Task: estimate the MACE-MPA-0 (machine-learned potential) result for CoAuSn2 (P-3m1).
Answer: elastic stiffness coefficient c44 40.16 GPa, Voigt-Reuss-Hill Poisson ratio ν_VRH 0.324, aggregate compressional wave velocity V_P 3.811 km/s, shear sound speed (polycrystalline) 1.944 km/s and θ_D^el 239.5 K

Task: estimate the SevenNet-l3i5 (machine-learned potential) result for HfWO4 (Cmmm, orthorhombic) (remark: doubtful: it relaxed to a cell whose proportions differ from the given one's by over 8%; without LO-TO splitting).
Answer: highest-frequency Γ mode without LO–TO splitting 713 1/cm

Q: What does PET-OMAD-S (machine-learned potential) give for WMoN2 (Pmm2, orthorhombic) (+3% biaxial strain in the (001) plane)?
A: The atomic volume is 10.4 Å3/atom.

Q: What does PET-MAD-S 1.6 (machine-learned potential) give for TaNbO5 (Cm, monoclinic)?
A: The atomic volume is 17.3 Å3/atom.

Q: What does LDA give for B4N3Sb (Pmm2, orthorhombic)?
A: The density of electronic states g(E) within roughly 0.2 eV on either side of the Fermi level is 0.279 states/eV per atom.

Q: What does PBEsol give for a freestanding sheet of HfVO4?
A: The spin polarization around the Fermi energy is 100 % and the largest single-site spin moment (m_max) is 1.011 Bohr magnetons.

Task: estimate the PET-OMat-S (machine-learned potential) result for TiLuO3 (P3m1, trigonal) (at 5 GPa).
Answer: atomic volume 11.1 Å3/atom

Task: estimate the PBE+D3(BJ) result for V2S3Te (Imm2, orthorhombic) (on the lattice of Mo2S3Te).
Answer: average nearest-neighbour interatomic distance 2.402 Å and mean bond length between the V site and its 6 nearest neighbours 2.441 Å